{"formula": "BaPtP2", "sg": "#10", "case": "Ni_Pt defect, on 1 of 8 sublattice sites", "xc": "GGA-PBEsol", "electronic density of states near the Fermi level (within about 0.4 eV) [states/eV per atom]": 0.151}
{"formula": "MgIn7", "sg": "Fm-3m", "xc": "GGA-PBEsol", "remark": "doubtful", "electronic density of states near the Fermi level (within about 0.4 eV) [states/eV per atom]": 0.512}
{"formula": "CoAu3Cu2Sn6", "sg": "#12", "xc": "r2SCAN+rVV10", "enthalpy of formation [eV/atom]": -0.07}
{"formula": "Na3WO4Cl", "sg": "#129", "case": "S_O defect, on 1 of 16 sublattice sites", "xc": "optB86b-vdW", "remark": "doubtful: it includes the strain energy of another functional's geometry", "substitution energy [eV]": 2.77}
{"formula": "BaCaCdPAs(100) surface", "sg": "#36", "case": "8.7 Å thick film", "xc": "BEEF-vdW", "electron affinity (EA) [eV]": 3.20}
{"formula": "K2Sc2Bi2Se", "sg": "#139", "case": "V_Se⁰ defect, 35 atoms/cell", "xc": "HISS", "electronic density of states near the Fermi level (within about 0.4 eV) [states/eV per atom]": 0.162}
{"formula": "SnSi5C2Ge4", "sg": "#1", "case": "V_Si⁰ defect (site 3 of 5), 24 atoms/cell", "xc": "r²SCAN", "maximum host-atom displacement [angstrom]": 0.347}
{"formula": "YSnSe2O", "sg": "#67", "case": "Lu_Y defect, on 1 of 6 sublattice sites", "xc": "rVV10", "substitution energy [eV]": 0.36}
{"formula": "CsSrCO3F", "sg": "#38", "case": "K_Sr defect, on 1 of 4 sublattice sites", "xc": "r²SCAN", "lattice constant a [angstrom]": 4.974, "lattice constant b [angstrom]": 5.445, "lattice constant c [angstrom]": 9.442, "average nearest-neighbor distance at the 8-coordinate dopant site [angstrom]": 2.808, "per-atom volume change ΔV/V0 [%]": 3.475}
{"formula": "Cu3AsSe4", "sg": "#121", "case": "Pd_As defect, on 1 of 4 sublattice sites", "xc": "r2SCAN+rVV10", "electronic density of states near the Fermi level (within about 0.4 eV) [states/eV per atom]": 0.425}
{"formula": "BiGaSe3", "sg": "#2", "case": "V_Ga⁰ defect, 30-atom simulation cell, with respect to the elemental phases", "xc": "HSE06", "remark": "doubtful: it includes the strain energy of another functional's geometry", "E_form [eV]": 3.36}
{"formula": "Sc3PtAu2In3", "sg": "#157", "case": "Ni_Au defect, on 1 of 6 sublattice sites", "xc": "r²SCAN", "lattice constant a [angstrom]": 7.569, "lattice constant c [angstrom]": 3.588, "average nearest-neighbor distance at the 9-coordinate dopant site [angstrom]": 2.807, "per-atom volume change ΔV/V0 [%]": -1.115}